Formula & Case & Method & Remark & Result \\
\hline
W(NtBu)2(NMe2)2 adsorbed on α-cristobalite SiO2(101) with 4.9 single silanols per nm² & undissociated, 0.61 molecules/nm² & HSE06-D3//r2SCAN+rVV10 & the same calculation in r2SCAN+rVV10 missed its lab check & adsorption energy E$_{ads}$ (negative = exothermic) -1.12 eV \\
pyridine adsorbed on β-Si3N4(0001) with 6.0 F and 6.0 NH per nm² & coverage 0.67 per nm², intact & HSE06-D3//r2SCAN+rVV10 & not checked against measurements & adsorption energy E$_{ads}$ (negative = exothermic) -0.52 eV \\
MoOI on Mo(111) & - & r2SCAN+rVV10//rev-vdW-DF2 & the same calculation in rev-vdW-DF2 missed its lab check & E$_{ads}$ (negative if bound) -7.44 eV; E$_{form}$ using solid Mo and HI, H$_{2}$O and H$_{2}$ gases as references -4.21 eV \\
AlCl3/m-HfO2(001) (clean surface) & molecularly adsorbed at 0.95 per nm² & RPA@PBEsol//r2SCAN+rVV10 & not checked against measurements; counts from the monomer, though the vapour can be largely dimers; the surface is metastable, as it has a lower form; at best metastable, as a reacted form is lower in r2SCAN+rVV10 & adsorption energy E$_{ads}$ (negative = exothermic) -3.38 eV \\
SiCl2 adsorbed on bare CoSi2(111), ending in a Si-Co-Si trilayer & coverage 0.91 per nm², intact & rev-vdW-DF2 & not checked against measurements & adsorption energy E$_{ads}$ (negative = exothermic) -2.42 eV \\
NH3 adsorbed on Ru(0001) precovered with 5.9 N per nm² & 1.02 nm² cell & optB88-vdW//rev-vdW-DF2 & the same calculation in rev-vdW-DF2 missed its lab check on clean surfaces & E$_{ads}$ (negative if bound) -1.54 eV; ΔE$_{ads}$ relative to the clean surface (positive = weaker adsorption) -0.37 eV \\
Hf(NEtMe)4 adsorbed on 4H-SiC(0001), with one H on each top Si atom & undissociated, 0.64 molecules/nm² & RPBE-D3//r2SCAN+rVV10 & not checked against measurements & adsorption energy E$_{ads}$ (negative = exothermic) -0.66 eV \\
Co(EtCp)2 adsorbed on bare Cu(111) & coverage 0.67 per nm², intact & r2SCAN+rVV10 & this method missed its lab check & adsorption energy E$_{ads}$ (negative = exothermic) -1.66 eV \\
SiH(NMe2)3 adsorbed on bare AlN(10-10) & undissociated, 1.08 molecules/nm² & rev-vdW-DF2//r2SCAN+rVV10 & not checked against measurements; at best metastable, as a reacted form is lower in r2SCAN+rVV10 & adsorption energy E$_{ads}$ (negative = exothermic) -2.30 eV \\
CH3CHCH2 adsorbed on Si-terminated IrSi(011) (axes b < a < c) & - & optB88-vdW//rev-vdW-DF2 & the same calculation in rev-vdW-DF2 missed its lab check & E$_{ads}$ (negative if bound) -1.09 eV; reaction energy of formation from gaseous CH$_{4}$ and gaseous H$_{2}$ 1.71 eV \\
ZrCp(NMe2)3 adsorbed on bare anatase TiO2(101) & undissociated, 0.52 molecules/nm² & r2SCAN+rVV10 & not checked against measurements & adsorption energy E$_{ads}$ (negative = exothermic) -1.80 eV \\
SiH4 adsorbed on Ni/Si-terminated NiSi(111) & - & RPBE//rev-vdW-DF2 & the same calculation in rev-vdW-DF2 missed its lab check & E$_{ads}$ (negative if bound) 0.13 eV \\
GaMe3 adsorbed on fluorinated wurtzite ZnO(10-10), with 11.9 F per nm² & undissociated, 0.75 molecules/nm² & HSE06-D3//r2SCAN+rVV10 & not checked against measurements; partly dissociated, with a bond stretched by over 18%; the surface is metastable, as it has a lower form; at best metastable, as a reacted form is lower in r2SCAN+rVV10; a bond of the surface opens & adsorption energy E$_{ads}$ (negative = exothermic) -0.95 eV \\
Al(CH$_{3}$)$_{3}$ adsorbed at the Al-terminated γ-TiAl(110) surface & - & RPBE//rev-vdW-DF2 & the same calculation in rev-vdW-DF2 missed its lab check; some starts fell apart, so it may be short-lived & E$_{ads}$ (negative if bound) -0.14 eV; formation energy (reference species: Al(s), CH$_{4}$(g), H$_{2}$(g)) 1.96 eV \\
TaCl$_{5}$ adsorption on OH- and H-covered Si(100)-2×1, one OH and one H per dimer, all OH on the same side of the row & undissociated, 0.85 molecules/nm² & rev-vdW-DF2//r2SCAN+rVV10 & not checked against measurements & adsorption energy E$_{ads}$ (negative = exothermic) -1.35 eV \\
AlF$_{3}$ on Rh(111) & - & optB88-vdW//rev-vdW-DF2 & the same calculation in rev-vdW-DF2 missed its lab check & E$_{ads}$ (negative if bound) -1.32 eV; formation energy (reference species: Al(s), HF(g), H$_{2}$(g)) -5.39 eV \\